First-principles data

Calculations on Zr2Ge3 in Pmmn with DFT (r2SCAN) yield a heat of formation of -0.7 eV atom⁻¹.

With r²SCAN+rVV10, we obtain for GeSiS in P2 a heat of formation of -0.2 eV atom⁻¹.

With r²SCAN+U, we obtain for Ni3Fe2SnO8 in P2/m a heat of formation of -1.5 eV atom⁻¹.

With r²SCAN+rVV10, we obtain for ZnCr2ZrSe6 in Cm a heat of formation of -1.0 eV atom⁻¹.

With DFT (r2SCAN), we obtain for Ti4Mo in Fmmm a heat of formation of 0.0 eV atom⁻¹.

Calculations on Ga4O3 in Pca21 with DFT (r2SCAN) yield a heat of formation of -1.5 eV atom⁻¹.

Calculations on Y2Cr2S5 in Pbca with r²SCAN+rVV10 yield a heat of formation of -1.7 eV atom⁻¹.

Calculations on InRuO4 in P21212 with DFT (r2SCAN) yield a heat of formation of -1.3 eV atom⁻¹.

With DFT (r2SCAN), we obtain for BiMoO4 in C2/c a heat of formation of -1.8 eV atom⁻¹.

With DFT (r2SCAN), we obtain for Sr4Y4Mn2Fe3Zr3O24 in Cc a heat of formation of -3.1 eV atom⁻¹.

With r²SCAN+rVV10, we obtain for Zr2S5 in C2/m a heat of formation of -1.6 eV atom⁻¹.

Calculations on MnRu2Ga2Ge in P4mm with DFT (r2SCAN) yield a heat of formation of -0.3 eV atom⁻¹.